First-principles data

| crystal | space group | case | theory | remark | result |
|---|---|---|---|---|---|
| ordered In₀.₇₅Ga₀.₂₅As | P4̄3m | +0.8% uniaxial strain along [111] | DFT (PBE) | - | total energy per atom referenced to zero strain 0.350 meV per atom |
| Ge₃SiSn₂ | P3m1 | +1% biaxial strain in the (0001) plane | GFN1-xTB (tight binding) | - | total energy per atom referenced to zero strain 1.755 meV per atom; direction-averaged in-plane stress σip (positive for tension) 1.084 GPa |
| ordered MgSn₀.₅Si₀.₅O₃ | R3 | +2.25% biaxial strain in the (10-10) plane, other dimensions held | rigid-ion Morse (force field) | - | total energy per atom referenced to zero strain 10.74 meV per atom; direction-averaged in-plane stress σip (positive for tension) 6.796 GPa |
| Ti2Ta2Ru5Al | Amm2 | +2% uniaxial strain along [001], other dimensions held | r2SCAN meta-GGA | - | total energy per atom referenced to zero strain 6.743 meV per atom; applied uniaxial stress (σ > 0 for tension) 7.614 GPa |
| ordered ZnS₀.₅Se₀.₅ | R3m | +1.6% uniaxial strain along [0001], other dimensions held | Stillinger-Weber (force field) | - | total energy per atom referenced to zero strain 2.529 meV per atom; applied uniaxial stress (σ > 0 for tension) 2.349 GPa |
| Ni₃PdSi₂Sn₂ | Pm | -1% biaxial strain in the (001) plane | PET-OMAD-S (machine-learned potential) | - | total energy per atom referenced to zero strain 1.521 meV per atom; direction-averaged in-plane stress σip (positive for tension) -1.601 GPa |
| W4S3Se5 | Cm | -0.75% biaxial strain in the (100) plane | CHGNet 0.3.0+D3(BJ) (machine-learned potential) | - | total energy per atom referenced to zero strain 1.334 meV per atom; direction-averaged in-plane stress σip (positive for tension) -1.452 GPa |
| Al₂GaIn₃N₆ | Cm | -3% uniaxial strain along [100], other dimensions held | PET-OMat-S (machine-learned potential) | - | total energy per atom referenced to zero strain 9.599 meV per atom; applied uniaxial stress (σ > 0 for tension) -7.702 GPa |
| Al₄NiRu | I4/mmm | -1% biaxial strain in the (001) plane | PET-OMat-S (machine-learned potential) | - | total energy per atom referenced to zero strain 2.780 meV per atom; direction-averaged in-plane stress σip (positive for tension) -2.748 GPa |
| In₆IrO₈Si₂ | Fm3̄m | -3.6% biaxial strain in the (001) plane | SevenNet-0 (machine-learned potential) | - | total energy per atom referenced to zero strain 10.24 meV per atom; direction-averaged in-plane stress σip (positive for tension) -2.709 GPa |
| ordered In₀.₅Al₀.₅Bi | R3m | +1.6% biaxial strain in the (0001) plane, other dimensions held | DFT (PBEsol) | - | total energy per atom referenced to zero strain 4.639 meV per atom; direction-averaged in-plane stress σip (positive for tension) 1.400 GPa |
| Al2AsSb | R3m | +1.6% biaxial strain in the (0001) plane | DFT (PBE) | - | total energy per atom referenced to zero strain 5.037 meV per atom; direction-averaged in-plane stress σip (positive for tension) 1.865 GPa |
| Ag3CuIn2Sn2 | Pm | +2.4% biaxial strain in the (100) plane | DFT (PBE) | doubtful | total energy per atom referenced to zero strain 3.844 meV per atom |
| ordered Hg₀.₈Zn₀.₂Te | I4̄m2 | +1.5% biaxial strain in the (110) plane | PET-OMAD-S (machine-learned potential) | - | total energy per atom referenced to zero strain 1.802 meV per atom; direction-averaged in-plane stress σip (positive for tension) 0.558 GPa |
| ClPZr | P3m1 | +1.6% biaxial strain in the (0001) plane, other dimensions held | PBE+D3(BJ) | - | total energy per atom referenced to zero strain 4.246 meV per atom; direction-averaged in-plane stress σip (positive for tension) 1.910 GPa |
| α-Si3N4 | P31c | +1.5% shear strain between [1-100] and [0001] | PET-OMat-S (machine-learned potential) | - | total energy per atom referenced to zero strain 0.875 meV per atom; shear stress 1.796 GPa |